{"compound": "fcc In(1 1 1)", "system": "8.3 Å slab", "method": "PBE", "surface energy σ [J/m^2]": 0.30, "experiment": "In (I4/mmm): mean surface energy 0.63 J/m² (generally measured just below melting point)"}
{"compound": "AlGa3N4", "space_group": "Pm-3m", "method": "r2SCAN", "cell volume per atom [Å³ per atom]": 9.2}
{"compound": "BiSbSTe2", "space_group": "R3m, no. 160", "system": "2D form, 2 monolayers", "method": "HSE06", "calculated minimum direct band gap [eV]": 0.618}
{"compound": "hafnium tantalum carbide (HfTaC2)", "space_group": "R-3m, no. 166", "system": "neutral Ta on the Hf site, 28-atom supercell, elemental reference states", "method": "LDA", "formation energy E_f [eV]": 0.90}
{"compound": "cobalt sulfide (Co3S4)", "space_group": "I41/amd, no. 141", "system": "Mg-for-Co substitution (6-fold site), 1/12 substitution", "method": "PBEsol", "remark": "doubtful", "N(E) within ~0.4 eV of E_F [states/eV per atom]": 0.657}
{"compound": "Fe9Co7 intermetallic", "space_group": "Pm-3m, no. 221", "method": "PBEsol", "spin polarization near the Fermi level [%]": -40.06, "maximum site-projected spin moment [Bohr magnetons]": 2.695}
{"compound": "CaCdS2O8", "space_group": "Amm2", "method": "PBEsol", "shear modulus (VRH average) [GPa]": 30.04, "isotropic Young's modulus in the Voigt–Reuss–Hill (VRH) scheme [GPa]": 79.44}
{"compound": "lithium aluminum silicide (LiAlSi)", "space_group": "P4/nmm, no. 129", "system": "Cd-for-Al substitution, Cd doping level: 25%", "method": "WC", "N(E) within ~0.4 eV of E_F [states/eV per atom]": 0.214}